compound & space group & system & method & average outward displacement of the defect's nearest neighbors [Å] & maximum atomic displacement in the host lattice [Å] \\
\hline
MoFr2Cl6 & Fm-3m & neutral Fr vacancy, 36-atom host supercell & r²SCAN & 0.020 & 0.030 \\
Y4AsPSe2 & P2/m & neutral Y vacancy (next to 1 As, 2 P and 3 Se), 32-atom host supercell & r²SCAN & 0.032 & 0.060 \\
ordered ZnS0.4Se0.2Te0.4 & Cm & neutral S vacancy (site 1 of 2), 30-atom host supercell & HSE & -0.053 & 1.014 \\
ordered Cd2Sn0.5Ge0.5O4 & C2/m & neutral O vacancy (next to 3 Cd and 1 Sn), 28-atom host supercell & HSE & -0.165 & 0.406 \\
VTa4HfC4 & R-3m & neutral vanadium vacancy, 40-atom host supercell & r²SCAN & 0.063 & 0.077 \\
ordered SnSi2.5Ge2.5C & P1 & neutral C vacancy (next to 3 Si and 1 Sn), 28-atom host supercell & r²SCAN & -0.124 & 1.718 \\
ordered Cd0.125Zn0.875O & P3m1 & neutral O vacancy (site 1 of 8), 48-atom host supercell & r²SCAN & -0.203 & 0.322 \\
Bi3FeBa4O12 & Im-3m & neutral O vacancy (next to 2 Bi), 40-atom host supercell & r²SCAN & -0.042 & 0.100 \\
ordered AlP0.5As0.5 & C2/m & neutral P vacancy, 32-atom host supercell & r²SCAN & 0.134 & 0.163 \\
Co3Si & Fm-3m & neutral Si-on-Co antisite (next to 4 Co and 4 Si), 32-atom cell & GGA-PBEsol & -0.059 & 0.199 \\
ordered CaMg0.5Zn1.5 & R-3m & neutral Ca on the Mg site, 24-atom host supercell & r²SCAN & 0.105 & 0.138 \\
Hg5CdSeTe5 & P1 & neutral Se on the Hg site (site 4 of 5), 24-atom host supercell & GGA-PBEsol & 0.010 & 0.394 \\